| crystal | space group | theory | ⟨d_NN⟩ (Mo site, 12-fold coordination) [Å] |
|---|---|---|---|
| MoMnB8 | P2/m | PBE | 2.263 |